Calculated properties

SnHf2S2Se4 (space group #5)
functional: HSE06+D3(BJ)
computed smallest direct gap: 0.990 eV
hole mass (harmonic mean over directions): 0.443 m_e

LiLa2AuO2Se2 (space group #115)
functional: AM05
remark: doubtful
mean electronic relative permittivity: 7.911
long-wavelength refractive index (mean over directions): 2.813

NbIrCo2 (space group #123), -0.8% equibiaxial strain in (110)
functional: PBEsol
lowest optical phonon at the zone centre (negative if imaginary): 155.2 cm⁻¹
electron-phonon coupling constant λ: 0.245
electrons' mean free path at 300 K: 9.823 nm

Pd2Au (space group #71)
functional: r2SCAN
lattice constant a: 2.814 Å
lattice constant b: 3.976 Å
lattice constant c: 8.450 Å
density: 14.39 g/cm³
mean distance to the nearest neighbour: 2.806 Å